Compound; Symmetry; Functional; Electron effective mass [mₑ]
tetragonal ZnFeSnO4; No. 91; r2SCAN+U; 0.28
orthorhombic Ga2SnO4; No. 40; r2SCAN meta-GGA; 0.96
rhombohedral rubidium hexafluorobromate(V); No. 166; r2SCAN meta-GGA; 5.50
C16H12N2S; P-1; r2SCAN+rVV10; 5.80
triclinic C6H12O6; No. 2; r2SCAN+rVV10; 1.50
monoclinic Ba2Sr3Sb4; No. 14; r2SCAN+rVV10; 0.86
orthorhombic Y3TaO7; No. 20; r2SCAN meta-GGA; 1.60
cubic K4Sr(CN2)3; No. 229; r2SCAN meta-GGA; 0.58
trigonal Rb3CaHg2F9; No. 164; r2SCAN meta-GGA; 0.56
AgMnBr3; C2/m; r2SCAN+U+rVV10; 0.35
tetragonal Cs2BaNp2O7; No. 139; r2SCAN meta-GGA; 6.80
monoclinic K2Cr2US6; No. 12; r2SCAN meta-GGA; 1.20
triclinic SnP2O3Cl8; No. 2; r2SCAN+rVV10; 1.10
tetragonal Cs3VOF5; No. 107; r2SCAN+U; 7.10
triclinic V4O5F7; No. 1; r2SCAN+U; 2.10
monoclinic La3AsS5Br2; No. 9; r2SCAN+rVV10; 2.20